Task: estimate the PW91 result for Pb4Te3Se (space group Pm-3m) (remark: doubtful: the cell and its end members may not have kept one structure).
Answer: formation energy referenced to the Fm$\bar{3}$m phases of PbSe and PbTe 21.67 meV/atom

Task: estimate the DFT (PBEsol) result for cubic Pb$_{4}$TeSe$_{3}$ (space group No. 221).
Answer: formation energy referenced to the Fm$\bar{3}$m phases of PbSe and PbTe 25.64 meV/atom